{"formula": "Y4PdPt5", "sg": "#12", "xc": "DFT (r2SCAN)", "DOS at the Fermi level (SOC included) [per eV per atom]": 0.55}
{"formula": "Y2PtAl3", "sg": "P63/mmc", "xc": "DFT (r2SCAN)", "DOS at the Fermi level (SOC included) [per eV per atom]": 0.76, "binding energy per atom relative to free atoms (SOC included) [eV atom⁻¹]": 4.88}
{"formula": "DyScSb", "sg": "#129", "xc": "r2SCAN+rVV10", "remark": "4f levels left out", "DOS at the Fermi level (SOC included) [per eV per atom]": 0.63}
{"formula": "VFeNiIr", "sg": "#47", "xc": "DFT (r2SCAN)", "DOS at the Fermi level (SOC included) [per eV per atom]": 0.48, "binding energy per atom relative to free atoms (SOC included) [eV atom⁻¹]": 5.38}
{"formula": "Zr2Ta4Sn3C3", "sg": "#15", "xc": "DFT (r2SCAN)", "DOS at the Fermi level (SOC included) [per eV per atom]": 0.53}
{"formula": "Sc6Cu2Au", "sg": "Immm", "xc": "DFT (r2SCAN)", "DOS at the Fermi level (SOC included) [per eV per atom]": 0.78}
{"formula": "NiPt", "sg": "#35", "xc": "DFT (r2SCAN)", "DOS at the Fermi level (SOC included) [per eV per atom]": 1.00, "binding energy per atom relative to free atoms (SOC included) [eV atom⁻¹]": 4.92}
{"formula": "Mo2Rh6Pt", "sg": "C2/m", "xc": "DFT (r2SCAN)", "DOS at the Fermi level (SOC included) [per eV per atom]": 0.90}
{"formula": "AgIn6Sn3", "sg": "#11", "xc": "DFT (r2SCAN)", "DOS at the Fermi level (SOC included) [per eV per atom]": 0.40}
{"formula": "VFe2Pt", "sg": "#123", "xc": "DFT (r2SCAN)", "DOS at the Fermi level (SOC included) [per eV per atom]": 0.63, "binding energy per atom relative to free atoms (SOC included) [eV atom⁻¹]": 5.06}
{"formula": "PtZnGe", "sg": "#129", "xc": "DFT (r2SCAN)", "DOS at the Fermi level (SOC included) [per eV per atom]": 0.28}
{"formula": "Sr2Pt4AuSi3", "sg": "P-4m2", "xc": "DFT (r2SCAN)", "DOS at the Fermi level (SOC included) [per eV per atom]": 0.46}